Calculated properties

Compound & Symmetry & Case & Functional & Work function Φ [eV] \\
\hline
CuTiHf & P4/mmm, tetragonal & (110) face, 8.6 Å thick film & DFT-HSE06 & 4.1 \\
SnRuVTi & F4̄3m, cubic & (110) face, 11.1 Å thick film & r2SCAN+D3(BJ) & 4.3 \\
Ta3V2C5 & I4/mmm & (110) surface, 8.7 Å film & optPBE-vdW & 4.0 \\
V5Cr4Zn & P4/mmm & (110) surface, 4.1 Å film & DFT-PBEsol & 4.7 \\
PtZr₂Si₂Ge & - & (100) slab, ≈8-Å-thick layer, indices in the ordered crystal's lattice basis & DFT-PBEsol & 4.2 \\
potassium hexafluoroplatinate(V) (KPtF₆) & - & (112̄0) slab, about 7 Å thick, with nitrogen in place of the outermost fluorine & DFT-r2SCAN & 7.0 \\
ordered Hf₀.₅Ti₀.₅B₂ & I4̄m2, tetragonal & (100) face, 6.4 Å thick film & SCAN & 4.6 \\
Zr₂HfS₆ & - & Bi_Hf defect in a sheet, 1/4 substitution & DFT-r2SCAN & 6.9 \\
MnAu2Ga & Fm-3m & (110) surface, 6.7 Å film & DFT-PBEsol & 4.6 \\
TaZr₂SiC₄ & P3m1, trigonal & (112̄0) face, 5.1 Å thick film & DFT-HSE06 & 3.4 \\
yttrium disilicide (YSi₂) & - & (110) slab, about 8 Å thick, with scandium in place of the outermost yttrium & DFT-PBEsol & 4.0 \\
VMo4Ir5 & P4/mmm & (110) surface, 3.9 Å film & DFT-r2SCAN & 4.6 \\